DFT results

[HSE06@PBE] Zn5SeTe4 in I-4: calculated lowest direct bandgap = 2.157 eV
[WC] silver sulfide in Fm-3m, no. 225, on the lattice of Na2S: calculated bandgap = 0.00 eV; vs expt.: unstrained Ag2S (α): band gap 0.9 eV (bulk, approximate)
[BLYP] Heusler LiIrGa2, -1.5% biaxial strain in the (001) plane: electronic density of states near the Fermi level (within about 0.2 eV) = 0.437 states/eV per atom, mean magnitude of the group velocity on the Fermi surface = 7.252 10⁵ m/s, E_strained − E_unstrained = 1.361 meV per atom, average in-plane stress (tensile positive) = -0.724 GPa
[DFT (PBEsol)] K5NaSe3 in P-62m, no. 189: volume per atom = 35.6 Å^3/atom